GaN (wurtzite), In content 33.3% of cation sites, (0001) thin film under -3% biaxial strain, one quasirandom Ga32In16N48 supercell, monodomain state; LDA (remark: not checked against measurements); piezoelectric coefficient e33: 0.63 C/m2; piezoelectric coefficient e31: -0.80 C/m2; piezoelectric coefficient e15: -0.54 C/m2; effective e31 of a clamped film: -0.99 C/m2
Br-substituted a-HfO2 (initially bare, 5.0 O nm⁻² replaced, 2 Br for each), reaction O(surface) + Br2(g) → 2 Br(surface) + 1/2 O2(g), surface unit cell of 1.20 nm²; rev-vdW-DF2//r2SCAN+rVV10 (remark: not checked against measurements; a rebuilt layer, which a real surface needn't reach; one patch of a glass that a learned potential made); mean reaction energy between zero coverage and this coverage: 0.40 eV